Calculated properties

compound & space group & functional & result & observed \\
\hline
I4/mcm Ta2B(001) on F-43m BeTe(100) & - & r2SCAN+rVV10 & minimum interfacial distance 2.05 angstrom; interface dipole potential step ΔV -0.523 eV & - \\
P-3m1 MgBr2(0001) on R3m InGaZnO4(11-20) & - & r2SCAN+rVV10 with HSE06 band edges & VBO (MgBr2 relative to InGaZnO4) -0.928 eV; CBO (MgBr2 relative to InGaZnO4) 1.55 eV & - \\
P-3m1 MgCl2(0001) on top of Pnma CuSbS2(001), coincidence cell 2 & - & r2SCAN+rVV10 with HSE06 band edges & VBO (MgCl2 relative to CuSbS2) -3.10 eV; CBO (MgCl2 relative to CuSbS2) 2.26 eV & - \\
orthorhombic Zn2MnO3 & Pmc21 & r²SCAN & modulus of rigidity (G) 33 GPa; E 93 GPa & - \\
Fm-3m LiF(100) on top of R-3m Ca2AsI(10-14) & - & r2SCAN+rVV10 with HSE06 band edges & VBO (LiF relative to Ca2AsI) -5.92 eV; CBO (LiF relative to Ca2AsI) 3.83 eV & - \\
Ia-3 Y2O3(110)/I-43d Bi4Si3O12(110) & - & r2SCAN+rVV10 & W_sep 1.52 J m-2; minimum interfacial distance 2.14 angstrom; interface dipole potential step ΔV -1.24 eV & - \\
zinc-blende MgS & - & r2SCAN+rVV10 & work of adhesion to Ag(001) (r2SCAN+rVV10) 0.75 J m-2; interface energy with Ag(001) (r2SCAN+rVV10) 1.30 J m-2; r2SCAN+rVV10 wetting ratio with Ag(001) 0.29 & - \\
WC-type HfN & - & r²SCAN & incompressibility 252 GPa & HfN (rock salt, Fm-3m): bulk modulus = 306 GPa \\
F-43m CdS(110) on top of Fm-3m Li2S(110) & - & r2SCAN+rVV10 with HSE06 band edges & VBO (CdS relative to Li2S) 0.424 eV; CBO (CdS relative to Li2S) -1.79 eV & - \\
P-4m2 InGaAs2(001) [zincblende (100)]/Pnma CuSbS2(001) & - & r2SCAN+rVV10 & W_sep 0.641 J m-2; minimum interfacial distance 2.60 angstrom; interface dipole potential step ΔV 0.178 eV & - \\
I41/amd Sn(101)/Pm-3m TbHg(110) & - & r2SCAN+rVV10 & W_sep 1.85 J m-2; minimum interfacial distance 2.83 angstrom; contact potential difference V_CPD 0.633 eV & - \\
F-43m CuI(100)/I-42d CuBSe2(110) & - & r2SCAN+rVV10 & W_sep 0.191 J m-2; minimum interfacial distance 2.37 angstrom; interface dipole potential step ΔV 1.08 eV & - \\